Computed values

- P-4m2 InAlP₂ doped with 1.4×10²¹ cm⁻³ Zn (12.5% of the In sites), ordered alloy, periodic array of neutral dopants, at the undoped r2SCAN lattice, no spin-orbit coupling: TASK on r2SCAN geometries (remark: the same calculation in HSE06 missed its lab check; the band edge that is followed isn't the host's outermost in this method) calculated change in the band gap (undoped host with as many holes in jellium) 0.064 eV
- near-interface V_Ge in a SiO₂/Si₀.₅Ge₀.₅(001) stack (Si₀.₅Ge₀.₅ strained to the Si lattice), 9.0 Å into the Si0.5Ge0.5 from interface 2, at a site bonded to 2 Ge + 2 Si: HSE06 (remark: one site in one model) net spin moment (charge state -2) 0.00 μB, shortest distance across the vacancy, Si-Ge (charge state -2) 2.63 Å
- gaseous Ir(EtCp)(C2H4)2, name: (ethylcyclopentadienyl)bis(ethylene)iridium: G0W0@ωB97X-D3(BJ)//ωB97X-D3(BJ) (remark: not checked against measurements) binding energy of occupied level 19 (counted from the highest, with levels of like energy grouped) 18.3 eV, binding energy of occupied level 20 (counted from the highest, with levels of like energy grouped) 18.6 eV, binding energy of occupied level 21 (counted from the highest, with levels of like energy grouped) 19.0 eV, binding energy of occupied level 22 (counted from the highest, with levels of like energy grouped) 20.6 eV, binding energy of occupied level 23 (counted from the highest, with levels of like energy grouped) 22.6 eV, binding energy of occupied level 24 (counted from the highest, with levels of like energy grouped) 23.4 eV
- amorphous In-Ga-Zn oxide (In:Ga:Zn = 1:3:6), Ga atom (bonded to 4 O; 2.92 Å from the defect) at an O vacancy holding one H (charge -1; as H on metal; the missing O was bonded to 1 In, 1 Ga and 2 Zn; nearest metals Zn at 1.6 Å, Zn at 1.8 Å, Ga at 2.2 Å, In at 2.3 Å and Zn at 2.6 Å): r²SCAN (remark: such values missed their lab check; a learned potential made the glass; it may ionize in a larger cell; metals trap two of the electrons, and in HSE06 such forms are almost never as stable as charge +1; the sign means little, as η is near 1) quadrupole coupling C_Q of ⁷¹Ga -13.7 MHz, field-gradient asymmetry η 0.95
- beta-gallium(III) oxide, beryllium–lithium defect pair (Be_Ga–Liᵢ), charge +1, spin 1/2, on the Ga site with 4 O at a mean 1.84 Å, about Cs symmetry, nucleus: Li with 4 O at 1.78 to 1.97 Å, 1 Be at 2.34 Å and 1 Ga at 2.36 Å, part of the defect, 1.97 Å from the atom with the most spin: DD-PBE0 on HSE06 geometries isotropic ⁷Li hyperfine coupling a -2.32 MHz, axial ⁷Li hyperfine coupling b (A∥ = a + 2b) 2.88 MHz, quadrupole coupling eQVzz/h of ⁷Li -0.17 MHz, net spin on the atom (in its Voronoi cell) -0.003 electrons
- sapphire (aluminum oxide), magnesium–vacancy defect pair (MgAl–VO), net spin 0 μB at charge +1 and 1 μB at charge 0: HISS (remark: such values missed their lab check) emission width at 0 K (electron capture at charge +1) 0.78 eV, emission width at 0 K (hole capture at charge 0) 0.80 eV
- wurtzite gallium(III) nitride, cadmium–zinc defect pair (CdGa–ZnGa), charge 0, spin 1, about C1 symmetry, nucleus: N with 3 Ga at 1.94 to 1.95 Å and 1 Cd at 2.23 Å, 3.57 Å from the atom with the most spin: DD-PBE0 on HSE06 geometries isotropic ¹⁴N hyperfine coupling a 6.86 MHz, axial ¹⁴N hyperfine coupling b (A∥ = a + 2b) 9.86 MHz, quadrupole coupling eQVzz/h of ¹⁴N 2.54 MHz, net spin on the atom (in its Voronoi cell) 0.417 electrons
- amorphous In-Zn oxide (In:Zn = 1:3), Zn atom (bonded to 4 O and 1 H; to 4 O without the defect; 1.93 Å from the defect) at interstitial H (charge -1; as H on metal; nearest metals Zn at 1.6 Å, Zn at 1.9 Å, In at 2.2 Å, Zn at 3.0 Å and Zn at 3.1 Å): r²SCAN (remark: not checked against measurements; a learned potential made the glass; usually not the lowest form at this charge; without the cell's charged background, about 0.2 eV higher per unit of positive charge; with the core hole its sign may differ) initial-state Zn 1s binding-energy shift (relative to its element's mean in the defect-free film) -0.01 eV, initial-state Zn 1s binding-energy shift (relative to the same atom without the defect) 0.08 eV
- amorphous indium gallium zinc oxide with an atomic ratio of In:Ga:Zn = 1:2:1, O atom (bonded to 2 Ga and 1 Zn; 2.89 Å from the defect) at an O vacancy (charge 0; the missing O was bonded to 1 In and 2 Ga; nearest metals Ga at 1.4 Å, Ga at 1.5 Å, In at 3.3 Å, In at 3.4 Å and Ga at 3.5 Å): r²SCAN (remark: such values missed their lab check; a learned potential made the glass; includes a lasting rearrangement of the glass) quadrupole coupling C_Q of ¹⁷O 5.47 MHz, field-gradient asymmetry η 0.41
- cubic GaSb (gallium antimonide) (F4̄3m), phosphorus on the antimony sublattice at the Ga-core 90° Shockley partial dislocation, Burgers vector 1/6⟨112⟩, line along ⟨110⟩, glide plane (111), core structure: glide set, with the double-period reconstruction, one defect per 17.3 Å of line: dielectric-dependent r2SCAN hybrid on r2SCAN geometries (remark: the same calculation in r2SCAN missed its lab check in Si; an electronic state is unsure) binding energy to the dislocation (positive if they attract, charge 0) 0.27 eV
- zinc blende Al0.75Sc0.25N with C on 2.08% of the anion sites and O on 2.08% of the anion sites, stress-free, one quasi-random Al36Sc12CN46O cell: HSE06 on r2SCAN+rVV10 geometries (remark: this method missed its lab check) calculated band gap (counting any defect levels) 3.3 eV
- hexagonal SiC (silicon carbide) (P6₃mc), carbon recoil atom, 4H polytype, on one of the polytype's inequivalent sites, bonded to 4 Si, 192-atom cell at 0 K, kicked about 3° off [0001], 68° from pointing at a bonded neighbour, on a line that passes 0.2 Å from the Si atom 3.1 Å ahead, one trajectory after a recoil of 97.2 eV: r2SCAN molecular dynamics time of the highest potential energy 55.1 fs, distance of the struck atom from its site (at the highest potential energy) 2.91 Å, closest C-C approach in the cell 1.15 Å, closest C-Si approach in the cell 0.87 Å, closest Si-Si approach in the cell 1.64 Å